## silver iron chloride (AgFeCl5) (C2/c), (1 -1 0) surface
r2SCAN+rVV10 results
surface formation energy: 0.16 J/m²

## FeNi2SbO6(10-17) (R3)
r2SCAN meta-GGA results
remark: may be polar
surface formation energy: 1.40 J/m²

## intermetallic Ca3Au2Bi2(0 6 1) (Cmmm)
r2SCAN meta-GGA results
surface formation energy: 0.60 J/m²

## intermetallic DyZn5(30-31) (P6/mmm)
r2SCAN meta-GGA results
surface formation energy: 1.35 J/m²

## cotunnite-type ThS2(0 0 1)
r2SCAN+rVV10 results
surface formation energy: 0.87 J/m²

## calcium yttrium copper arsenide (CaYCuAs2) (P6_3mc), (10-14) surface
r2SCAN meta-GGA results
surface formation energy: 1.07 J/m²

## AlAg2BS4(1 0 1) (I-4)
r2SCAN meta-GGA results
surface formation energy: 0.37 J/m²

## thallium lead oxide (Tl2PbO4) (Fd-3m), (1 1 1) surface
r2SCAN meta-GGA results
surface formation energy: 0.35 J/m²

## tantalum nitride (TaN) (P-62m), (11-20) surface
r2SCAN meta-GGA results
surface formation energy: 2.90 J/m²

## calcium aluminum oxide (Ca3Al2O6) (I4/mmm), (1 0 2) surface
r2SCAN meta-GGA results
surface formation energy: 1.28 J/m²

## sodium palladium gold silicide (NaPd2AuSi2) (Imma), (1 3 0) surface
r2SCAN meta-GGA results
surface formation energy: 0.93 J/m²

## intermetallic Sc4Pd2In5(1 1 0) (Pbam)
r2SCAN meta-GGA results
surface formation energy: 1.10 J/m²